- Si3CN4 (Pm): PBEsol+D3 (remark: doubtful: it includes the strain energy of another functional's geometry) mixing enthalpy with respect to Pnnm CN and Pnnm SiN 186.4 meV per atom
- SiC3N4 (Pm): RPA@r²SCAN mixing enthalpy with respect to Pnnm CN and Pnnm SiN 237.3 meV per atom